Calculated properties

Q: What does r2SCAN give for monoclinic Rh₂AlNa₂O₆ (C2/m)?
A: The largest spin moment within a sphere is 0.32 μB.

Task: estimate the r2SCAN+rVV10 result for monoclinic NpCaTl₂S₄ (P2/m).
Answer: largest spin moment within a sphere 2.94 μB

Task: estimate the r2SCAN result for hexagonal TiBeLa₃S₇ (P6₃).
Answer: largest spin moment within a sphere 0.44 μB and best other order less best altermagnet -4.5 meV per magnetic atom

Q: What does r2SCAN+rVV10 give for rhombohedral ZrLiCs₂Br₆ (R-3m)?
A: The largest spin moment within a sphere is 0.60 μB.

Q: What does r2SCAN give for cubic ZnPdRhMn (F-43m)?
A: The largest spin moment within a sphere is 4.00 μB.

Q: What does r2SCAN give for rhombohedral RuLiF₆ (R-3)?
A: The largest spin moment within a sphere is 1.62 μB.

Task: estimate the r2SCAN+U result for Co2As2O7 (Cm).
Answer: largest spin moment within a sphere 2.61 μB and best other order less best altermagnet -1.6 meV per magnetic atom

Q: What does r2SCAN give for MgMnGa2 (P4/mmm)?
A: The largest spin moment within a sphere is 3.62 μB.

Task: estimate the r2SCAN+U result for monoclinic Mo₂MnCsO₈ (C2/m).
Answer: largest spin moment within a sphere 3.33 μB

Task: estimate the r2SCAN result for RhS2 (Pa-3).
Answer: largest spin moment within a sphere 0.35 μB

Task: estimate the r2SCAN+U result for cubic MnN₂O₆ (Pa-3).
Answer: largest spin moment within a sphere 4.33 μB, mean spin splitting in the top 1 eV of filled states 0.005 eV, mean spin splitting in the bottom 1 eV of empty states 0.011 eV and best other order less best altermagnet 0.1 meV per magnetic atom

Q: What does r2SCAN+U give for triclinic CsMo₄O₂₈P₇ (P-1)?
A: The largest spin moment within a sphere is 0.44 μB.

Task: estimate the r2SCAN result for Ti2TaPt9 (P4/mmm).
Answer: largest spin moment within a sphere 0.28 μB

Task: estimate the r2SCAN+U result for Cs4Ni3F10 (Cmce).
Answer: largest spin moment within a sphere 1.73 μB, mean spin splitting in the top 1 eV of filled states 0.002 eV, mean spin splitting in the bottom 1 eV of empty states 0.00 eV and best other order less best altermagnet 0.0 meV per magnetic atom

Task: estimate the r2SCAN result for cubic Cu₇Co (Fm-3m).
Answer: largest spin moment within a sphere 1.85 μB

Task: estimate the r2SCAN result for orthorhombic Sn₇Fe₂Ca₃ (Cmmm).
Answer: largest spin moment within a sphere 2.50 μB